Simulation summary

Σ25 (534)[11-2] symmetric tilt grain boundary in rock-salt TiN by r²SCAN => shortest N–N interatomic distance 2.37 Å, minimum N-Ti distance 1.97 Å, shortest Ti–Ti interatomic distance 2.47 Å
a-HfO2 (6.7 OH/nm²), full inhibitor layer of 3-hexyne (bound by hexyne + H* → C6H11*), lateral cell area 1.19 nm², 2.5 molecules per square nanometre by optB88-vdW//r2SCAN+rVV10 (remark: r2SCAN+rVV10 missed its lab check on layers' densities and losses; one patch of a glass that a learned potential made; this layer may not form) => mean energy of reaction per molecule -1.85 eV, reaction energy of putting back the most weakly held molecule -1.81 eV
freestanding (111)-oriented Hf0.5Zr0.5O2 thin film 5 cation layers thick, cut from the ferroelectric orthorhombic Pca2_1 phase, polar axis c, Hf and Zr in alternate planes, at -3% biaxial strain, with 1 × (OH⁻ added on the positive face and H⁺ added on the negative face) per 43 Å² cell by one-shot HSE06 on r2SCAN+rVV10 orbitals and geometries (remark: this method missed its lab check; sensitive to the arrangement of H; the k-mesh can miss a band edge) => bulk-referenced IP on the positive side of the polarization 7.51 eV, depth of the bulk valence band maximum below the vacuum level of the negative polar face 7.44 eV
alpha-quartz silicon(IV) oxide (space group P3_221), silicon-site vacancy paired with zirconium at the silicon position, charge -1, spin 1/2, about C1 symmetry, nucleus: Si with 4 O at 1.61 Å, 3.26 Å from the atom with the most spin by r2SCAN on HSE06 geometries (remark: the isotropic part lacks core polarization) => isotropic hyperfine interaction with the ²⁹Si nucleus 0.49 MHz, axial component b of the ²⁹Si hyperfine tensor (A∥ = a + 2b) -0.33 MHz
disordered RuO2 adlayer on Ru(0001) with surface OH coverage of 3.8 per nm² (model of native RuOx on Ru), MoOF4 adsorbed, A = 1.57 nm², P = 10 Pa by transition-state theory on r2SCAN+rVV10 (remark: not checked against measurements; a structure isn't fully relaxed; one patch of a glass that a learned potential made; the reference surface relaxed to a lower form) => log10 θeq of the intact molecule at 250 °C, neglecting reactions 0.0
amorphous In-Zn-O with In:Zn = 1:2, Zn atom (bonded to 5 O; to 4 O without the defect; 3.99 Å from the defect) at an O vacancy holding one H (charge +1; as H on metal; the missing O was bonded to 2 In and 2 Zn; nearest metals Zn at 2.0 Å, Zn at 2.1 Å, In at 2.1 Å, In at 2.4 Å and Zn at 3.4 Å) by LAK on r2SCAN geometries (remark: such values missed their lab check; a learned potential made the glass) => ⁶⁷Zn quadrupolar coupling constant C_Q -15.8 MHz
CH3OH* → CH3O* + H* on Cp-precovered Mo(110) (2.3 Cp/nm²), 1.75 nm² of surface per periodic cell by harmonic transition-state theory on rev-vdW-DF2 (remark: this method missed its lab check on clean surfaces' barriers; the barrier may be too high, as the path starts above the reactants' lowest state; any barrier to entering the layer is left out) => log10 of the probability of reaction per impinging gas molecule at 300 °C, provided the layer does not block it -0.2
t-phase HfO2 (space group P42/nmc) with 9.38 cation% Ce, relaxed lattice parameters and positions (zero stress), one Hf29Ce3O64 SQS, no configurational averaging by LDA (remark: the same calculation in r2SCAN+rVV10 missed its lab check) => total energy difference with respect to the polar Pca2_1 polymorph 38.1 meV per formula unit
gas-phase reaction AlMe2(iPr) → AlMe2 + iPr by a collision-limit estimate on r2SCAN-D4//PBE0-D3(BJ) (remark: not checked against measurements) => log10 of the upper limit to the high-pressure-limit rate constant (s⁻¹) at 200 °C -10.7, log10 of the upper limit to the high-pressure-limit rate constant (s⁻¹) at 300 °C -5.6, log10 of the upper limit to the high-pressure-limit rate constant (s⁻¹) at 400 °C -2.0
elementary step *OH → *H + *O on the Co/Si-terminated (100) surface of CoSi by rev-vdW-DF2 => TS O···H distance (bond cleavage) 1.45 Å, imaginary frequency of the transition state (magnitude, rigid slab) 1289 1/cm, net charge on the adsorbate at the saddle point (Bader partitioning) -1.16 e, ZPE correction to Ea,fwd -0.19 eV
gas-phase reaction Zr(N(CH3)2)4 + cyclo[CH2SiH2CH2SiH2] → Zr(CH2SiH2CH2SiH2N(CH3)2)(N(CH3)2)3, second reactant: a molecular model of a carbosilane ring of two Si; surface modeled: a low-k organosilicate by ωB97X-D3(BJ) => length of the reacting Zr–N bond in the first reactant 2.05 Å, Mayer bond order of the reacting Zr-N bond in the first reactant 0.90, q_Hirshfeld(Zr) in the first reactant 0.67 e, Si–C interatomic distance for the bond undergoing reaction in the second reactant 1.89 Å, Si-C Mayer BO (reacting bond, reactant 2) 1.03, reaction-site Si charge in the second reactant from Hirshfeld population analysis 0.34 e
the gas-phase dissociative electron attachment e⁻ + TiCpF2 → TiF2⁻ + Cp by B2GP-PLYP-D3(BJ)//ωB97X-D3(BJ) (remark: not checked against measurements) => thermochemical threshold Eth(0 K) 3.22 eV
polar orthorhombic (Pca21) ZrO2 with Cd on 3.12% of the cation sites and compensating vacancies on 1.56% of the O sites, stress-free, one quasi-random Zr31CdO63 cell, uniform polarization reversal with oxygen crossing the cation planes, through Pbcm by HSE06 on r2SCAN+rVV10 geometries (remark: not checked against measurements) => energy barrier for polarization reversal 161.5 meV per formula unit
surface reaction CH3OH_ads → CH3_ads + OH_ads on Ir(111) with a F precoverage of 13.6 × 10¹⁴ atoms/cm², 1.03 nm² of surface per periodic cell by r2SCAN+rVV10//rev-vdW-DF2 (remark: not checked against measurements) => ΔrE for separately adsorbed species 0.54 eV
the gas-phase reaction WOI4 → WI4 + O by rev-vdW-DF2//PBE0-D3(BJ) (remark: not checked against measurements) => ΔH_rxn at 298 K 619.9 kJ mol⁻¹
SiClF3 adsorbed on the (10-12) facet of TaSi2 with Si as the terminating layer by detailed balance with unit sticking on r2SCAN+rVV10//rev-vdW-DF2 (remark: the same calculation in rev-vdW-DF2 missed its lab check on binding energies) => log10 of the thermal desorption rate constant k_des in s⁻¹ at 200 °C 12.9, log10 of the thermal desorption rate constant k_des in s⁻¹ at 300 °C 13.3, log10 of the thermal desorption rate constant k_des in s⁻¹ at 400 °C 13.5
low-density non-crystalline InGaZnO4 (mass density 5.24 g/cm³), O atom (bonded to 2 In, 1 Ga and 1 Zn; 3.39 Å from the defect) at interstitial H (charge -1; as a hydroxyl; nearest metals Zn at 2.7 Å, In at 2.7 Å, Ga at 3.0 Å, Ga at 3.1 Å and In at 3.2 Å) by HSE06 on r2SCAN geometries (remark: such values missed their lab check; a learned potential made the glass; metals trap two of the electrons, and in HSE06 such forms are almost never as stable as charge +1; includes a lasting rearrangement of the glass) => ¹⁷O QCC (C_Q) -2.15 MHz
monoclinic zirconium(IV) oxide, fluorine at the oxygen position, charge +1, at a 3-fold site of O, C1 symmetry, atom: the defect's F, with 3 Zr and 2 O as neighbours by RPBE at r2SCAN's lattice => largest wavenumber from the one-atom partial Hessian (rest of the lattice frozen) 449 1/cm
reaction Al(CH3CH(CH2)CH3)2(acac)* → Al(CH3CH(CH2)CH3)(acac)* + CH3CH(CH2)CH3* on Al-terminated θ-CuAl2(001), acac: acetylacetonate by harmonic transition-state theory on rev-vdW-DF2 (remark: this method missed its lab check on barriers; the saddle has no imaginary mode on a rigid slab) => 200 °C forward rate constant, log10(k/s⁻¹) 6.1, 300 °C forward rate constant, log10(k/s⁻¹) 7.3, 400 °C forward rate constant, log10(k/s⁻¹) 8.2, lg(k_rev/s⁻¹) at 300 °C, site-normalised, unit coverages 3.4, log10 of the reactive sticking coefficient at 300 °C 0.0
two-atom system of uncharged Rh and Hg in free space, b = 0 trajectory on the lowest electronic state found, as a function of relative translational energy by scalar-relativistic ωB97M-V (remark: not checked against measurements) => minimum internuclear distance at a collision energy of 1000 eV 0.746 Å, minimum internuclear distance at a collision energy of 3000 eV 0.548 Å
LaZnSn (space group P63/mmc), r2SCAN structure by r2SCAN with spin–orbit coupling + Boltzmann transport with a constant relaxation time (remark: the same calculation in r2SCAN missed its lab check on Hall coefficients for a constant mean free path; the mean Hall coefficient's sign depends on the scattering that is assumed) => ordinary Hall effect (OHE) coefficient in a weak a-axis magnetic field at 295 K (negative for electrons) 7.41 ×10⁻¹⁰ m³/C, normal Hall coefficient at 295 K in a weak magnetic field parallel to c (negative for n-type conduction) 22.3 ×10⁻¹⁰ m³/C, low-field ordinary Hall constant at 295 K, averaged over field directions (positive if hole-like) 12.4 ×10⁻¹⁰ m³/C
two-atom system of uncharged S and Te in free space, for the lowest-energy unrestricted determinant found by scalar-relativistic r2SCAN => ⟨S^2⟩ at 0.25 Å separation 0.00, ⟨S^2⟩ at 0.3 Å separation 2.00, ⟨S^2⟩ at 0.35 Å separation 0.63, ⟨S^2⟩ at 0.45 Å separation 2.00, ⟨S^2⟩ at 0.5 Å separation 6.01, ⟨S^2⟩ at 0.6 Å separation 2.01
gas-phase reaction [GaH2(SH)]2 → 2 GaH2(SH) by a collision-limit estimate on ωB97M(2)//PBE0-D3(BJ) (remark: not checked against measurements) => log10 of the upper limit to the high-pressure-limit rate constant (s⁻¹) at 200 °C 5.4, log10 of the upper limit to the high-pressure-limit rate constant (s⁻¹) at 300 °C 7.7, log10 of the upper limit to the high-pressure-limit rate constant (s⁻¹) at 400 °C 9.3
AbA BaC-stacked antiparallel heterobilayer of SnS2 on H-MoTe2, sites labeled bottom to top, uppercase for anions and lowercase for cations, strained to the same lattice parameter by optB86b-vdW (remark: not checked against measurements; rough, as the gap is nearly or fully closed) => potential step ΔV (upper minus lower vacuum) -225.6 mV, interlayer shear mode frequency in the rigid-layer approximation 19.6 1/cm, interlayer breathing frequency ωLB in the rigid-layer model 30.4 1/cm